Computed values

1. 3R-molybdenum(IV) sulfide (space group R3m, rhombohedral), biaxially strained by +0.75% in the (0001) plane: LDA total energy per atom referenced to zero strain 1.744 meV atom⁻¹, average of the two in-plane principal stresses (tension taken as positive) 2.184 GPa
2. monoclinic TaNbSe3 (space group P21/m, monoclinic), ε_[010] = -1.5%, uniaxial: PET-OMAD-S (machine-learned potential) total energy per atom referenced to zero strain 1.460 meV atom⁻¹, uniaxial tensile stress (negative in compression) -1.582 GPa
3. orthorhombic CsPd2F5 (space group Imma, orthorhombic), biaxially strained by +2.25% in the (001) plane: PET-MAD-S 1.6 (machine-learned potential) total energy per atom referenced to zero strain 3.507 meV atom⁻¹, average of the two in-plane principal stresses (tension taken as positive) 1.405 GPa
4. Si2CGe (space group Cm), -1.5% biaxial strain in the (001) plane: rVV10 (remark: doubtful) total energy per atom referenced to zero strain 1.778 meV atom⁻¹
5. hexagonal TaNbC2 (space group P-6m2, hexagonal), biaxially strained by -0.8% in the (0001) plane: SevenNet-l3i5 (machine-learned potential) total energy per atom referenced to zero strain 2.738 meV atom⁻¹, average of the two in-plane principal stresses (tension taken as positive) -4.211 GPa
6. SnSTe, 2D form, -0.5% in-plane biaxial strain: PBE total energy per atom referenced to zero strain 0.574 meV atom⁻¹, avg. in-plane σ2D (tension > 0) -0.649 N/m
7. Ir2GaSb (space group P-6m2), +4.5% shear strain between [11-20] and [1-100]: PET-MAD-S 1.6 (machine-learned potential) total energy per atom referenced to zero strain 2.123 meV atom⁻¹, shear component of the stress tensor 0.892 GPa
8. Sr2ZnN2 (space group I4/mmm), +1% biaxial strain in the (100) plane: PET-OMAD-S+D3(BJ) (machine-learned potential) total energy per atom referenced to zero strain 1.715 meV atom⁻¹, average of the two in-plane principal stresses (tension taken as positive) 1.510 GPa
9. ZrTa2C3 (space group C2/m), +1.5% biaxial strain in the (001) plane: MACE-MPA-0 (machine-learned potential) total energy per atom referenced to zero strain 10.71 meV atom⁻¹, average of the two in-plane principal stresses (tension taken as positive) 9.569 GPa
10. BiTe (space group P-3m1), +0.8% biaxial strain in the (0001) plane: PET-MAD-S 1.6+D3(BJ) (machine-learned potential) total energy per atom referenced to zero strain 0.690 meV atom⁻¹, average of the two in-plane principal stresses (tension taken as positive) 0.376 GPa
11. trigonal SnSi3C4 (space group P3m1, trigonal), biaxially strained by +3% in the (0001) plane: PET-OMat-S (machine-learned potential) total energy per atom referenced to zero strain 27.18 meV atom⁻¹, average of the two in-plane principal stresses (tension taken as positive) 11.65 GPa
12. monoclinic Sc2InN3 (space group C2/m, monoclinic), +1.5% [001] uniaxial strain, lateral dimensions fixed: PBEsol total energy per atom referenced to zero strain 2.815 meV atom⁻¹, uniaxial tensile stress (negative in compression) 5.397 GPa
13. monoclinic SnGe2O6 (space group C2, monoclinic), (001) biaxial strain, ε∥ = +2.4%, ε⊥ = 0: PET-OMat-S (machine-learned potential) total energy per atom referenced to zero strain 3.373 meV atom⁻¹, average of the two in-plane principal stresses (tension taken as positive) 1.387 GPa
14. BiSbSe3 (space group Pnma), -2% uniaxial strain along [010]: PBE+D3(BJ) total energy per atom referenced to zero strain 2.217 meV atom⁻¹, uniaxial tensile stress (negative in compression) -1.327 GPa
15. Ga3As2Sb (space group Imm2), -3% biaxial strain in the (100) plane, other dimensions held: PBEsol total energy per atom referenced to zero strain 23.75 meV atom⁻¹, average of the two in-plane principal stresses (tension taken as positive) -5.377 GPa
16. alpha-bismuth(I) iodide, [010], [100] shear strain component = +2.4%: PBE+D3(BJ) total energy per atom referenced to zero strain 1.220 meV atom⁻¹, shear component of the stress tensor 0.416 GPa
17. tin(II) selenide (SnSe), 2D form, -1% in-plane biaxial strain: PET-OMat-S (machine-learned potential) total energy per atom referenced to zero strain 1.627 meV atom⁻¹, avg. in-plane σ2D (tension > 0) -0.572 N/m
18. SnSi4Ge5 (space group Cm), +3% uniaxial strain along [001]: PBE total energy per atom referenced to zero strain 8.748 meV atom⁻¹, uniaxial tensile stress (negative in compression) 4.025 GPa
19. monoclinic WMoTe4 (space group P21/m, monoclinic), ε_[100] = +1.2%, uniaxial: PBE+D3(BJ) total energy per atom referenced to zero strain 1.494 meV atom⁻¹, uniaxial tensile stress (negative in compression) 1.623 GPa
20. monoclinic Sn2Ge3Te5 (space group Cm, monoclinic), biaxially strained by +1.6% in the (001) plane: PBE total energy per atom referenced to zero strain 0.431 meV atom⁻¹, average of the two in-plane principal stresses (tension taken as positive) 0.299 GPa
21. trigonal In3As2Sb (space group P3m1, trigonal), [1-100], [0001] shear strain component = +2.4%: PET-OMat-S (machine-learned potential) total energy per atom referenced to zero strain 1.077 meV atom⁻¹, shear component of the stress tensor 0.444 GPa
22. Sr2HfSnO6 (space group I4/m), +2% uniaxial strain along [110]: LDA total energy per atom referenced to zero strain 4.048 meV atom⁻¹, uniaxial tensile stress (negative in compression) 4.914 GPa
23. monoclinic InGaAl2N4 (space group Cm, monoclinic), (001) biaxial strain, ε∥ = +1.6%, ε⊥ = 0: PET-OMAD-S+D3(BJ) (machine-learned potential) total energy per atom referenced to zero strain 7.557 meV atom⁻¹, average of the two in-plane principal stresses (tension taken as positive) 6.255 GPa
24. cubic Cr3Ge (space group Pm-3m, cubic), (111) biaxial strain, ε∥ = -2.25%, ε⊥ = 0: MACE-MPA-0 (machine-learned potential) total energy per atom referenced to zero strain 17.62 meV atom⁻¹, average of the two in-plane principal stresses (tension taken as positive) -11.15 GPa
25. rhombohedral Cu7Al (space group R-3m, rhombohedral), biaxially strained by -1.6% in the (11-20) plane: PET-MAD-S 1.6 (machine-learned potential) total energy per atom referenced to zero strain 4.906 meV atom⁻¹, average of the two in-plane principal stresses (tension taken as positive) -4.084 GPa
26. trigonal MgZnTe2 (space group P3m1, trigonal), biaxially strained by +1.5% in the (11-20) plane: CHGNet 0.3.0 (machine-learned potential) total energy per atom referenced to zero strain 1.648 meV atom⁻¹, average of the two in-plane principal stresses (tension taken as positive) 0.553 GPa
27. monoclinic W3S5Se (space group Cm, monoclinic), (001) biaxial strain, ε∥ = +3%, ε⊥ = 0: PBE+D3(BJ) total energy per atom referenced to zero strain 27.70 meV atom⁻¹, average of the two in-plane principal stresses (tension taken as positive) 7.811 GPa
28. trigonal GaAlAsSb (space group P3m1, trigonal), ε_[0001] = +1.6%, uniaxial: PBE total energy per atom referenced to zero strain 2.261 meV atom⁻¹, uniaxial tensile stress (negative in compression) 1.738 GPa
29. rhombohedral In2PAs (space group R3m, rhombohedral), biaxially strained by -1.5% in the (0001) plane: PET-OMat-S (machine-learned potential) total energy per atom referenced to zero strain 4.441 meV atom⁻¹, average of the two in-plane principal stresses (tension taken as positive) -1.762 GPa
30. orthorhombic Nb2AsP (space group Imm2, orthorhombic), biaxially strained by +1.6% in the (001) plane: vdW-DF-C09 total energy per atom referenced to zero strain 8.880 meV atom⁻¹, average of the two in-plane principal stresses (tension taken as positive) 5.275 GPa
31. monoclinic CoPd2NiGe4 (space group Pm, monoclinic), ε_[001] = -0.75%, uniaxial: SevenNet-0 (machine-learned potential) (remark: doubtful: it relaxed to a cell whose proportions differ from the given one's by over 8%) total energy per atom referenced to zero strain 0.157 meV atom⁻¹, uniaxial tensile stress (negative in compression) -0.445 GPa
32. monoclinic TaPt3S6Se2 (space group P2/m, monoclinic), biaxially strained by -1% in the (100) plane: PBE+D3(BJ) total energy per atom referenced to zero strain 1.800 meV atom⁻¹, average of the two in-plane principal stresses (tension taken as positive) -1.394 GPa